At the HSEsol level, an isolated sheet of ReSeTe (P-1, triclinic) (1 layer) shows a theoretical minimum direct band gap of 1.821 eV.
At the MACE-MPA-0 (machine-learned potential) level, Li5NBr2 (Immm, orthorhombic) shows an E_f of -1.06 eV/atom.